Calculations on Sc2NbVGa4Sb4 (C222) with DFT-PBEsol yield a heat of formation of -0.3 eV atom⁻¹.